DFT results

Sr3FeMoO7 (I4mm) by r2SCAN+U shifted to the HSE06 gap → refractive index in the long-wavelength limit 2.22, electronic dielectric constant 4.95, refractive index at 589 nm 2.40, static electronic birefringence 0.066, birefringence value (Δn) at λ = 589 nm 0.091, lowest photon energy with direct absorption coefficient α_dir ≥ 1 μm⁻¹ 2.27 eV
Cs3BiU2Se9 (P-3m1) by r2SCAN+rVV10 → DOS at E_F with SOC 0.18 per eV per atom
Er2Mg2Ru (I4/mmm), 99Ru Mössbauer spectrum by r2SCAN → Ru Mössbauer isomer shift with respect to ruthenium metal -0.05 mm/s, eQV_zz(Ru) 0.45 mm/s, V_zz at the Ru nucleus 5.83 ×10²¹ V/m², η of the EFG at Ru 0.00
Mg5Si3 (I4/mcm) by r2SCAN → enthalpy of formation -0.1 eV/atom